Computed values

Formula	System	Method	Remark	Result
the reaction Ir(Me-amd)(CO)2* → Ir(Me-amd)(CO)* + CO* on Ir(111) precovered with 1.9 Me-amd per nm²	1.61 nm² cell, Me-amd: N,N'-dimethylacetamidinate	RPBE//rev-vdW-DF2	the reactant is unbound in this method, so this means little	forward activation barrier from the adsorbed reactant 0.09 eV
the reaction SiHF3* → SiHF2* + F* on Rh(100)	-	r2SCAN+rVV10//rev-vdW-DF2	the same calculation in rev-vdW-DF2 missed its lab check; it probably has a faster way to split; DFT didn't follow the whole path	forward activation barrier from the adsorbed reactant 0.63 eV; transition-state energy relative to the gas-phase reactant 0.29 eV
reaction Al(C2H5)2(EtCp)* → Al(C2H5)(EtCp)* + C2H5* on Al-terminated RuAl(100)	-	optB88-vdW//rev-vdW-DF2	the same calculation in rev-vdW-DF2 missed its lab check; an adsorbate's ring lies on the surface, and has nearly left its metal	forward activation barrier from the adsorbed reactant 0.67 eV
the reaction (CH3)2NNH2* → CH3N(CH2)NH2* + H* on Mo(110) precovered with 10.7 NH per nm²	1.12 nm² cell	r2SCAN+rVV10//rev-vdW-DF2	the same calculation in rev-vdW-DF2 missed its lab check on clean surfaces' barriers	forward activation barrier from the adsorbed reactant 0.89 eV; transition-state energy relative to the gas-phase reactant 0.21 eV
reaction (CH3)2NNH2* → N(CH3)2* + NH2* on Ru(0001) precovered with 1.3 hfac per nm²	1.59 nm² cell, hfac: hexafluoroacetylacetonate	rev-vdW-DF2	this method missed its lab check on clean surfaces' barriers	forward activation barrier from the adsorbed reactant 0.56 eV
decomposition of chemisorbed or physisorbed SiHI2 to surface-bound SiHI and I on Co/Si-terminated CoSi2(110)	-	rev-vdW-DF2	this method missed its lab check	forward activation barrier from the adsorbed reactant 0.05 eV